DFT results

HSE06 predicts that an O vacancy holding one H in amorphous In-Zn oxide (In:Zn = 1:3) (mean over 9 sites with 1 In + 3 Zn around the site) (remark: a learned potential made the glass; not checked against measurements; in r2SCAN it would probably ionise first at some sites) has a minimum one-step migration barrier of H from a metal cation to a lattice oxygen, giving OH, in the +1 charge state of 1.20 eV.
r2SCAN + Landauer transport predicts that interstitial C at the asymmetric 35.4° grain boundary (1 -4 1)/(-11 -4 5) (Σ27) in bcc Mo (site ranked 57 of 67 from the most stable by a learned potential, 0.79 solute atoms per nm²) (remark: this method missed its lab check on pure metals' clean boundaries) has an excess specific resistance relative to the clean boundary of 0.033 fΩ m², an area-normalized resistance of 0.977 fΩ m², an average electron reflection coefficient, incident from the (1 -4 1) grain of 54.7 %, an average electron reflection coefficient, incident from the (-11 -4 5) grain of 54.0 % and a Landauer–Büttiker conductance per unit area of 0.5565 ×10¹⁵ S/m².
r2SCAN gives interstitial H neighboring a Ga-site vacancy in CuAu-I ordered InGaAs$_{2}$ (space group P-4m2) (an ordered alloy, in its lowest form at each charge) (remark: not checked against measurements) a defect relaxation volume in charge state -1 at E$_{F}$ = E$_{VBM}$ of -6.0 Å^3, a defect relaxation volume in charge state -1 at E$_{F}$ = E$_{CBM}$ of -21.4 Å^3, a strain derivative of the defect formation energy, dE_f/dε, for biaxial tension in the (001) plane, q = -1, E$_{F}$ at the VBM of 15 meV/%, a min ∂E$_{form}$/∂ε for uniaxial stress along tetragonal [100], tension positive, minimum taken over orientations, charge state q = -1, ε$_{F}$ = VBM of -4 meV/% and an upper limit over orientations of the formation energy vs. tensile strain slope, [100] uniaxial stress in the tetragonal setting, charge -1, Fermi energy at the valence band edge of 19 meV/%.
r2SCAN gives F$_{\mathrm{i}}$ diffusion in cubic HfN (space group Fm-3m) (remark: not checked against measurements) an E$_{m}$ (3D diffusion, without ZPE) of 1.87 eV and a ZPE-corrected migration barrier for 3D diffusion of 1.84 eV.